First-principles data

IrPt2Zn8 (Immm), Ir-193 Mossbauer data by r2SCAN -> isomer shift against Ir metal (Ir) -0.65 mm/s
F6KPuRb2 (C2/m) by r2SCAN+U -> electrons per atom (filled shells, Rb 4p) 6.0, band centre from the valence band top (filled shells, Rb 4p) -11.45 eV, electrons per atom (filled shells, K 3p) 6.0, band centre from the valence band top (filled shells, K 3p) -13.41 eV, electrons per atom (filled shells, Pu 6d) 1.0, band centre from the valence band top (filled shells, Pu 6d) -5.62 eV
H4InRb (I4_1/a) by r2SCAN -> formation energy -0.13 eV/atom
Au6CuGa (I4/mmm) by r2SCAN -> electrons per atom (filled shells, Ga 4p) 2.6, band centre from the Fermi level (filled shells, Ga 4p) -4.57 eV
Br12CdGe5 (C2/m) by r2SCAN+rVV10 -> hole density of states mass 4.5 m_e, effective density of valence states at 300 K 2.4e+20 per cm³, distance to the next valence band 0.00 eV
CNiSc (P4_2/mmc) by r2SCAN -> quadrupole coupling size (Ni) 19.7 MHz, highest NQR line (Ni) 10.2 MHz, field gradient Vzz (C) -2.61 ×10²¹ V/m², field gradient's asymmetry (C) 0.10
MgSn3 (Pm-3m) by r2SCAN -> elastic constant (C11) 61.9 GPa, elastic constant (C12) 45.6 GPa, elastic constant (C44) 15.8 GPa
K2O2Pd (Immm) by r2SCAN -> distance to the next valence band 0.75 eV